First-principles data

K7AsS2 (space group Pnma, No. 62), (001) facet by HSE06, as a correction to r2SCAN+rVV10 (remark: from the mean of two faces 0.4 eV apart; about 0.5 eV less on a face of like energy) → ionisation potential at the HSE06 level 2.60 eV, HSE06 electron affinity of the most stable surface 1.09 eV
HgFe2O4 (space group Fd-3m), (111) surface by HSE06, as a correction to r2SCAN+rVV10 (remark: a learned potential puts a cut that couldn't be used 0.24 J/m² lower) → ionisation potential at the HSE06 level 6.22 eV, HSE06 electron affinity of the most stable surface 3.78 eV